Simulation summary

| Compound | Case | Theory | Remark | Result |
|---|---|---|---|---|
| atomic S adsorbed on β-Si3N4(0001) with 6.0 NH2 and 6.0 NH per nm² | coverage of 0.67 nm⁻² | HSE06-D3//r2SCAN+rVV10 | not checked against measurements; at best metastable, as a reacted form is lower in r2SCAN+rVV10 | binding energy to the surface (negative if bound) -2.02 eV |
| HfF4 on Mo(110) bearing a (2×1) half layer of O at threefold sites | 0.89 intact molecules per nm² | rev-vdW-DF2 | not checked against measurements | binding energy to the surface (negative if bound) -1.47 eV |
| atomic H adsorbed on fluorinated monoclinic ZrO2(001), with 7.5 bridging F per nm² | coverage of 0.93 nm⁻² | ωB97M-V//r2SCAN+rVV10 | not checked against measurements | binding energy to the surface (negative if bound) -0.87 eV; adsorption energy using one-half the total energy of free H2 as the zero 1.49 eV |
| adsorbed Al(CH3)3 on the aluminum-terminated (001) surface of θ-phase CuAl2 precovered by 5.5 chlorine atoms per square nanometer | 1.46 nm² surface supercell | RPBE//rev-vdW-DF2 | the same calculation in rev-vdW-DF2 missed its lab check on clean surfaces; the surface itself rearranges; the layer rearranges into a higher form than its reference, and a lower one may exist | ΔE_ads (negative for stable adsorption) 0.06 eV |
| MoOCl4/hydroxylated anatase TiO2(001), terminal OH density 4.7 nm⁻² | 0.78 intact molecules per nm² | RPA+rSE@PBEsol//r2SCAN+rVV10 | not checked against measurements; the real surface's reconstruction is left out | binding energy to the surface (negative if bound) -1.25 eV |
| GaCl3 on Si(100)-(2×1) with each dimer atom capped by a single Cl | 0.85 intact molecules per nm² | RPBE-D3//r2SCAN+rVV10 | not checked against measurements; counts from the monomer, though the vapour can be largely dimers | binding energy to the surface (negative if bound) -0.28 eV |
| SiMe2Cl2 adsorbed on hydroxylated monoclinic HfO2(-111), with 2.3 terminal OH and 2.3 bridging OH per nm² | coverage 0.76 per nm², intact | ωB97M-V//r2SCAN+rVV10 | not checked against measurements; partly dissociated, with a bond stretched by over 18%; at best metastable, as a reacted form is lower in r2SCAN+rVV10 | binding energy to the surface (negative if bound) -1.31 eV |
| SiMe3(NMe2) adsorbed on bare cubic TaN(100), distorted | 0.65 intact molecules per nm² | vdW-DF2 | the same calculation in r2SCAN+rVV10 missed its lab check; the thin slab distorts; the surface is metastable, as it has a lower form; at best metastable, as a reacted form is lower in r2SCAN+rVV10 | binding energy to the surface (negative if bound) -0.76 eV |
| AlH(CH3)2/IrAl(110) with mixed Al/Ir termination | - | RPBE//rev-vdW-DF2 | the same calculation in rev-vdW-DF2 missed its lab check; a bond is so stretched that an adsorbate may be little more than its pieces | ΔE_ads (negative for stable adsorption) -2.13 eV; ΔEf (vs. Al(s), CH4(g), H2(g)) -0.32 eV |
| Cl2 adsorbed on bare amorphous InGaZnO4 | coverage 0.86 per nm², intact | ωB97M-V//r2SCAN+rVV10 | not checked against measurements; partly dissociated, with a bond stretched by over 18%; one small patch, and a learned potential made the glass; at best metastable, as a reacted form is lower in r2SCAN+rVV10 | binding energy to the surface (negative if bound) -0.59 eV |
| AlH3 adsorbed on Al/Rh-terminated RhAl(110) | - | optB88-vdW//rev-vdW-DF2 | the same calculation in rev-vdW-DF2 missed its lab check | ΔE_ads (negative for stable adsorption) -3.03 eV; formation energy from bulk Al and gaseous H2 -1.82 eV |
| O3 adsorbed on fluorinated bixbyite In2O3(111) with 3.4 bridging F per nm² | 0.56 intact molecules per nm² | r2SCAN+rVV10 | not checked against measurements | binding energy to the surface (negative if bound) -0.82 eV |
| SiMe3(NHSiMe3) adsorbed on diamond(100)-(2×1), with one H on each dimer atom | coverage 0.99 per nm², intact | rev-vdW-DF2//r2SCAN+rVV10 | not checked against measurements | binding energy to the surface (negative if bound) -0.50 eV |
| SiH2(NHtBu)2 adsorbed on TiN(111), with a full layer of NH in the places of the next N | 0.68 intact molecules per nm² | r2SCAN+rVV10 | not checked against measurements; an idealized termination | binding energy to the surface (negative if bound) -0.87 eV |
| SiH3(NMe2) adsorbed on fluorinated β-Ga2O3(010), with 2.9 terminal F and 8.7 bridging F per nm² | 0.73 intact molecules per nm² | RPBE-D3//r2SCAN+rVV10 | not checked against measurements; the surface is metastable, as it has a lower form | binding energy to the surface (negative if bound) -1.22 eV |
| Hf(MeCp)2Me(OMe) adsorbed on amorphous SiO2 with 4.1 OH per nm² | 0.69 intact molecules per nm² | HSE06-D3//r2SCAN+rVV10 | the same calculation in r2SCAN+rVV10 missed its lab check; one small patch, and a learned potential made the glass; the surface is metastable, as it has a lower form | binding energy to the surface (negative if bound) -1.61 eV |
| AlCl3 adsorbed on hydroxylated rutile SnO2(110), with 4.7 terminal OH and 4.7 bridging OH per nm² | 0.78 intact molecules per nm² | r2SCAN+rVV10 | not checked against measurements; depends on the slab's thickness; counts from the monomer, though the vapour can be largely dimers; a bond of the surface opens | binding energy to the surface (negative if bound) -2.27 eV |
| RuF3 on Al-terminated RuAl(100) with 9.3 preadsorbed Al atoms per nm² | 1.07 nm² surface supercell | optB88-vdW//rev-vdW-DF2 | the same calculation in rev-vdW-DF2 missed its lab check on clean surfaces; a bond is so stretched that an adsorbate may be little more than its pieces; an adsorbed state may be short-lived | ΔE_ads (negative for stable adsorption) -7.56 eV |
| SiHCl3 adsorbed on the hydrogen-terminated Si0.5Ge0.5(100) surface with a (2×1) dimer reconstruction and a single H on each dimer atom | 0.82 intact molecules per nm² | RPBE-D3//r2SCAN+rVV10 | not checked against measurements; one random arrangement of the alloy | binding energy to the surface (negative if bound) -0.32 eV |
| SiBrI3 surface species on an MoSi2(112) slab (tetragonal, Si-terminated) | - | rev-vdW-DF2 | this method missed its lab check | ΔE_ads (negative for stable adsorption) -0.84 eV; formation energy with HBr(g), SiH4(g), HI(g) and H2(g) as reference species -3.58 eV |
| NO/OH:4H-SiC(0001), with each top-layer Si bonded to a single OH | 1.02 intact molecules per nm² | rev-vdW-DF2//r2SCAN+rVV10 | not checked against measurements; an idealized termination | binding energy to the surface (negative if bound) -0.13 eV |
| HfCl4 on bare germanium(111), (2×2) with adatoms and rest atoms | 0.60 intact molecules per nm² | rev-vdW-DF2//r2SCAN+rVV10 | the same calculation in r2SCAN+rVV10 missed its lab check | binding energy to the surface (negative if bound) -0.82 eV |
| BH2Cl adsorbed on Rh(211) | - | rev-vdW-DF2 | this method missed its lab check | ΔE_ads (negative for stable adsorption) -2.53 eV; ΔEf (vs. BH3(g), HCl(g), H2(g)) -3.48 eV |
| MeCHO adsorbed on bare Cu2O(111) | 0.81 intact molecules per nm² | r2SCAN+rVV10 | distant slab atoms move, so it may depend on the cell's size; the surface is metastable, as it has a lower form | binding energy to the surface (negative if bound) -1.19 eV |